Computed values

With DD-PBE0 on HSE06 geometries, we obtain for a pair made of H at an interstitial site and a B dopant on an Al site (H_i–B_Al) in wurtzite aluminum nitride (charge 0, spin 1/2, about Cs symmetry, nucleus: N with 1 B at 1.60 Å and 3 Al at 1.92 to 1.93 Å, 1.6 Å from the atom with the most spin, mean of 2 alike) (remark: this charge is never the stable one) an isotropic ¹⁴N hyperfine coupling a of 8.62 MHz, an axial ¹⁴N hyperfine coupling b (A∥ = a + 2b) of 2.45 MHz, a quadrupole coupling eQVzz/h of ¹⁴N of 1.53 MHz and a net spin on the atom (in its Voronoi cell) of 0.048 electrons.
Calculations on a pair made of a Mn dopant on a Ga site and a Cd dopant on a Ga site (MnGa–CdGa) in wurtzite gallium nitride (charge 0, spin 3/2, about Cs symmetry, nucleus: N with 1 Mn at 1.79 Å, 2 Ga at 1.96 Å and 1 Cd at 2.26 Å, 1.79 Å from the atom with the most spin) with HSE06 yield an isotropic ¹⁴N hyperfine coupling a of -4.96 MHz, an axial ¹⁴N hyperfine coupling b (A∥ = a + 2b) of -1.87 MHz, a quadrupole coupling eQVzz/h of ¹⁴N of 1.28 MHz, a field-gradient asymmetry η of 0.41, a net spin on the atom (in its Voronoi cell) of -0.121 electrons and a net s spin on the atom (in its PAW sphere) of -0.008 electrons.